Simulation summary

Hg2SeTe(110) surface [#26], 7.8 Å slab | GGA-PBEsol | CBM depth below vacuum: 4.5 eV
BrFPb(100) surface [#129], 6.2 Å slab | PET-MAD-S 1.6 (machine-learned potential) | γ_surf: 0.4 J/m^2
Ge4Si3C [Pm] | r²SCAN | electronic density of states near the Fermi level (within about 0.4 eV): 0.115 states/eV per atom
Cd4S3Se [#156], neutral Se-on-S antisite (SeS) (site 1 of 3), 32-atom supercell, referenced to the pure elements | GGA-PBE (remark: doubtful: it includes the strain energy of another functional's geometry) | ΔEf: 0.2 eV
Cu2Ni(100) surface [#71], 3.7 Å slab | GGA-PBE (remark: doubtful: it includes the strain energy of another functional's geometry) | γ_surf: 1.8 J/m^2
CdNiO2 [#166], neutral Cd-on-Ni antisite (CdNi), 28-atom host supercell | GGA-PBEsol | average nearest-neighbor outward relaxation at the defect site: 0.165 angstrom | largest atomic shift in the host crystal: 0.165 angstrom
Ba2O9SrTi3 [#6], neutral missing Ti atom (VTi) (site 2 of 2), 30-atom supercell, referenced to the pure elements | r²SCAN | ΔEf: 15.6 eV
face-centered cubic nickel(001) surface, 15.6 Å slab | GGA-PBEsol | workfunction: 5.0 eV; vs expt.: work function = 5.22 eV ((001) face)
C5NTi6 [#164] | GGA-PBE | electronic density of states near the Fermi level (within about 0.4 eV): 0.209 states/eV per atom
CaF6Rb2Zn [#123], neutral missing Rb atom (VRb), 30-atom supercell, referenced to the pure elements | SevenNet-l3i5+D3(BJ) (machine-learned potential) | ΔEf: 5.9 eV
S7SeSn4 [#6], Bi dopant on a Sn site (BiSn) (site 4 of 4), 1 of 8 replaced | PBE+D3(BJ) (remark: doubtful: the moment doesn't fit the electron count, so bands are partly filled on this k-mesh) | total magnetic moment per cell: 0.556 μ_B | maximum spin magnetic moment on a single atom: 0.063 μ_B
HgTe2Zn [#156], Cl dopant on a Te site (ClTe) (next to 1 Hg and 3 Zn), 1 of 18 replaced | GGA-PBEsol | a: 4.512 angstrom | c: 7.286 angstrom | average distance from the dopant site to its 4 nearest neighbors: 3.093 angstrom | ΔV/V (per-atom volumes): 1.795 %